First-principles data

Crystal, Space group, Functional, Frequency of the highest phonon mode at Γ without the non-analytical term correction (NAC) [cm⁻¹], Phonon frequency ω of the strongest Raman-active mode with 150 < ω < 450 cm⁻¹ [cm⁻¹], Raman scattering efficiency of the strongest peak in the 150–450 cm⁻¹ range [10⁻⁹ per cm and steradian], Total Raman scattering efficiency in the 150–450 cm⁻¹ range (excluding LO modes) [10⁻⁹ per cm and steradian], Integrated intensity of the strongest Raman peak between 150 and 450 cm⁻¹ relative to the whole spectrum [%]
KBr2Cl, Pnma, r2SCAN+rVV10, 238, 218, 2100.3, 4616.4, 27